DFT results

## Ni2NbIn (Fm-3m, cubic)
r²SCAN results
formation energy: -0.20 eV atom⁻¹

## Sr3As8Te3 (Pmn21)
r2SCAN+rVV10 results
formation energy: -0.84 eV atom⁻¹

## PbThCl6 (P-1, triclinic), no spin
r2SCAN+rVV10 results
formation energy: -2.11 eV atom⁻¹

## CsCuTe (P4/nmm)
HSE06+D3 results
formation energy: -0.67 eV atom⁻¹